compound  space group  functional  result
CsTaV2O8  P21/m  r²SCAN  avg. Bader vol. (Cs) 36.6 Å^3; avg. Bader vol. (Ta) 9.0 Å^3; avg. Bader vol. (V) 7.8 Å^3; avg. Bader vol. (O) 17.5 Å^3
C12H15Cl2NO4  P-1  r2SCAN+rVV10  avg. Bader vol. (C) 8.4 Å^3; avg. Bader vol. (H) 5.6 Å^3; avg. Bader vol. (O) 15.6 Å^3; avg. Bader vol. (N) 10.6 Å^3; avg. Bader vol. (Cl) 29.1 Å^3
Ti-Ni-Zn-Al compound TiNi2ZnAl4  I4/mmm  r²SCAN  avg. Bader vol. (Ti) 11.8 Å^3; avg. Bader vol. (Ni) 19.8 Å^3; avg. Bader vol. (Zn) 17.6 Å^3; avg. Bader vol. (Al) 9.8 Å^3
RbKThCl6 (rubidium potassium thorium chloride)  P-31c  r2SCAN+rVV10  avg. Bader vol. (Rb) 28.9 Å^3; avg. Bader vol. (K) 21.7 Å^3; avg. Bader vol. (Th) 20.1 Å^3; avg. Bader vol. (Cl) 37.7 Å^3
Zr-Pt-Al compound ZrPt5Al  P4/mmm  r²SCAN  avg. Bader vol. (Zr) 11.4 Å^3; avg. Bader vol. (Pt) 19.6 Å^3; avg. Bader vol. (Al) 4.4 Å^3
AgAuSe4 (silver gold selenide)  P2/c  r²SCAN  avg. Bader vol. (Ag) 20.9 Å^3; avg. Bader vol. (Au) 22.4 Å^3; avg. Bader vol. (Se) 25.1 Å^3
Sc5Te6 (scandium telluride)  P-3m1  r2SCAN+rVV10  avg. Bader vol. (Sc) 12.2 Å^3; avg. Bader vol. (Te) 39.7 Å^3
Rb3Nd2TbS6 (rubidium neodymium terbium sulfide)  C2/m  r2SCAN+rVV10  avg. Bader vol. (Rb) 27.6 Å^3; avg. Bader vol. (Nd) 19.3 Å^3; avg. Bader vol. (Tb) 16.5 Å^3; avg. Bader vol. (S) 33.8 Å^3